Calculated properties

## α-cristobalite SiO<sub>2</sub>(101) with a single-silanol density of 4.9 nm⁻², band of the bend of OH bonded to Si (mixed with the Si-O stretch of OH bonded to Si; motion of the slab's own bonds; one mode per cell) at the reacting site before the step O-H* + Ru(EtCp)(dmpd) → O-Ru(EtCp)* + Hdmpd (dmpd = 2,4-dimethylpentadienyl), 1.6 nm² cell
GGA-PBEsol results
remark: not checked against measurements
IR intensity per cell with the field normal to the surface: 11 km/mol

## gaseous TiO, name: titanium monoxide
binary-encounter-Bethe (BEB) theory on G0W0 levels//ωB97X-D3(BJ) results
remark: not checked against measurements
total electron-impact ionization cross section at the peak: 6.36 Å²
electron impact energy at maximum σ<sub>ion</sub>: 72 eV

## CH<sub>3</sub>C(CH<sub>3</sub>)CH<sub>3</sub>* → CH<sub>3</sub>C(CH<sub>2</sub>)CH<sub>3</sub>* + H* on Al/Ru-terminated RuAl(110)
rev-vdW-DF2 results
length of the breaking C-H bond in the transition state: 1.39 Å
TS imaginary mode frequency with a frozen slab (absolute value): 556 cm-1
net QTAIM charge on the adsorbate in the transition state: -0.22 e

## bilayer of GaSe-type Ga2SSe (Se-Ga-Ga-S from the bottom) on GaS in AbbA BaaB stacking, sites lettered from the bottom, anions in capitals, strained to a common lattice
HSE06 on r²SCAN+rVV10 geometries results
remark: not checked against measurements
theoretical energy band gap: 2.67 eV